DFT results

We ran PBEsol on the (10-11) facet of Ti2Pd2Sn (R-3m) (11.1 Å film) and found that its magnetic moment per atom is 0.2 μB per atom.

We ran r2SCAN on a (110) film of MoRu2Al (about 8 Å thick) and found that its calculated band gap is 0.0 eV.

When Ca2SnSiO6 (C2/m) is calculated with WC, the conduction-band effective mass is 0.40 m₀.

When NaZr2VF11 (C2/m) is calculated with HSE06, the calculated largest energy gap near the Fermi level is 5.362 eV, the calculated energy gap between occupied and unoccupied states is 3.004 eV and the largest single-site spin moment (m_max) is 2.432 μ_B.

When the (11-20) surface of SrCeN2 (R-3m) (10.8 Å film) is calculated with r2SCAN, the VBM depth below vacuum is 2.5 eV.

We ran MACE-MPA-0 (machine-learned potential) on a neutral O interstitial in HfZrAg (P4/nmm) (24-atom cell, from the pure elements) (remark: doubtful: it relaxed to a cell whose proportions differ from the given one's by over 8%) and found that its formation enthalpy is -5.6 eV.

When the (10-10) facet of CoCuSn2 (P-3m1) (13.8 Å film) is calculated with LDA, the work function Φ is 4.3 eV.

When neutral Cu on the Pd site (next to 4 Cu and 8 Pd) in NbPd6Cu (P4/mmm) (32-atom cell, from the pure elements) is calculated with LDA (remark: doubtful: it includes the strain energy of another functional's geometry), the formation enthalpy is 0.2 eV.

We ran PBEsol on the (110) facet of Rh7In3 (C2/m) (7.7 Å film) and found that its work function Φ is 4.8 eV.

When neutral Zn on the Ir site (next to 4 Cu and 8 Ir) in Ir2CuZn (P4mm) (32-atom cell, from the pure elements) is calculated with r2SCAN, the formation enthalpy is -0.4 eV.

When neutral Pt on the Y site in Y2PtN2 (I4/mmm) (25-atom cell) is calculated with PBEsol, the DOS within ~0.4 eV of E_F is 0.336 states/eV per atom.

We ran TPSS on Sb replacing S in rock-salt PbS (12.5% Sb) (remark: doubtful) and found that its net magnetic moment of the simulation cell (spin only) is 0.185 μ_B and its largest single-site spin moment (m_max) is 0.030 μ_B.